First-principles data

Crystal & Functional & Remark & Thermochemical reaction threshold ΔE(0 K) [eV] \\
\hline
electron-induced heterolytic cleavage WF₄ → WF₃⁺ + F⁻ in the gas phase & r²SCAN-D4//ωB97X-D3(BJ) & not checked against measurements; a ground state's spin is unsure & 10.55 \\
gas-phase dissociative attachment (e + Ge(NH₂) → NH₂ + Ge⁻) & ωB97M-V//ωB97X-D3(BJ) & not checked against measurements & 2.47 \\